* MoO6W in P21/c, monoclinic: G₀W₀@r2SCAN computed G₀W₀ quasiparticle band gap 3.28 eV
* Ga4KNa3Te8 in P21, monoclinic, against: water: G₀W₀@r2SCAN computed G₀W₀ quasiparticle band gap 2.74 eV